First-principles data

Task: estimate the harmonic transition-state theory on rev-vdW-DF2 result for the surface reaction CH3C(C)N_ads → CH3CC_ads + N_ads on single-crystal Mo(321) (remark: this method missed its lab check on barriers).
Answer: log10 of the rate constant of the forward reaction in s⁻¹ at 200 °C 4.7, log10 of the rate constant of the forward reaction in s⁻¹ at 300 °C 6.1, log10 of the rate constant of the forward reaction in s⁻¹ at 400 °C 7.1 and log10(k_rev/s⁻¹) at 300 °C, per site at unit coverages -1.7

Q: What does harmonic transition-state theory on r²SCAN+rVV10//rev-vdW-DF2 give for the reaction N2O* → N2* + O* on Ru(0001) precovered with 7.9 CO per nm² (1.02 nm² cell) (remark: the same calculation in rev-vdW-DF2 missed its lab check on clean surfaces' barriers)?
A: The log10 of the rate constant of the forward reaction in s⁻¹ at 200 °C is 9.3, the log10 of the rate constant of the forward reaction in s⁻¹ at 300 °C is 10.0, the log10 of the rate constant of the forward reaction in s⁻¹ at 400 °C is 10.5, the log10(k_rev/s⁻¹) at 300 °C, per site at unit coverages is -14.6 and the log10 of the reactive sticking coefficient at 300 °C, neglecting site blocking by the layer is 0.0.

Q: What does harmonic transition-state theory on optB88-vdW//rev-vdW-DF2 give for H2O(a) + I(a) → HI(a) + OH(a) on tetragonal WSi2(112) (Si-terminated) (remark: the same calculation in rev-vdW-DF2 missed its lab check on barriers; a lower minimum lies just before the saddle)?
A: The log10 of the forward rate coefficient in s⁻¹ per surface site at 200 °C, for unit coverages of the reactants is 11.0, the log10 of the forward rate coefficient in s⁻¹ per surface site at 300 °C, for unit coverages of the reactants is 11.1 and the log10 of the forward rate coefficient in s⁻¹ per surface site at 400 °C, for unit coverages of the reactants is 11.3.

Task: estimate the harmonic transition-state theory on RPBE//rev-vdW-DF2 result for the reaction AlH2(Cp)* → AlH(Cp)* + H* on Al-terminated Al3Ti(110).
Answer: log10 of the rate constant of the forward reaction in s⁻¹ at 200 °C 9.1, log10 of the rate constant of the forward reaction in s⁻¹ at 300 °C 10.0, log10 of the rate constant of the forward reaction in s⁻¹ at 400 °C 10.5, log10(k_rev/s⁻¹) at 300 °C, per site at unit coverages 10.9 and log10 of the reactive sticking probability at 300 °C 0.0

Q: What does harmonic transition-state theory on optB88-vdW//rev-vdW-DF2 give for C2H5* + O* → C2H4* + OH* on Ir(111) (remark: the same calculation in rev-vdW-DF2 missed its lab check on barriers)?
A: The log10 of the forward rate coefficient in s⁻¹ per surface site at 200 °C, for unit coverages of the reactants is -0.1, the log10 of the forward rate coefficient in s⁻¹ per surface site at 300 °C, for unit coverages of the reactants is 2.0, the log10 of the forward rate coefficient in s⁻¹ per surface site at 400 °C, for unit coverages of the reactants is 3.5 and the log10(k_rev/s⁻¹) at 300 °C, per site at unit coverages is 2.5.

Q: What does harmonic transition-state theory on r²SCAN+rVV10//rev-vdW-DF2 give for *AlH2F → *AlHF + *H on the Al/Rh-terminated RhAl(110) facet (remark: the same calculation in rev-vdW-DF2 missed its lab check on barriers)?
A: The log10 of the rate constant of the forward reaction in s⁻¹ at 200 °C is 12.8, the log10 of the rate constant of the forward reaction in s⁻¹ at 300 °C is 12.9, the log10 of the rate constant of the forward reaction in s⁻¹ at 400 °C is 12.9 and the log10 of the reactive sticking probability at 300 °C is 0.0.

Q: What does harmonic transition-state theory on rev-vdW-DF2 give for the reaction SiCl2OH* → SiCl2* + OH* on Mo/Si-terminated tetragonal MoSi2(110) (remark: this method missed its lab check on barriers)?
A: The log10 of the rate constant of the forward reaction in s⁻¹ at 200 °C is 5.3, the log10 of the rate constant of the forward reaction in s⁻¹ at 300 °C is 6.6, the log10 of the rate constant of the forward reaction in s⁻¹ at 400 °C is 7.4 and the log10(k_rev/s⁻¹) at 300 °C, per site at unit coverages is 11.7.

Q: What does harmonic transition-state theory on r²SCAN+rVV10//rev-vdW-DF2 give for *CH2NH → *CHNH + *H on the Ni/Si-terminated NiSi(111) facet (remark: the same calculation in rev-vdW-DF2 missed its lab check on barriers)?
A: The log10 of the rate constant of the forward reaction in s⁻¹ at 200 °C is 5.5, the log10 of the rate constant of the forward reaction in s⁻¹ at 300 °C is 6.9, the log10 of the rate constant of the forward reaction in s⁻¹ at 400 °C is 7.9, the log10(k_rev/s⁻¹) at 300 °C, per site at unit coverages is 6.5 and the log10 of the reactive sticking probability at 300 °C is 0.0.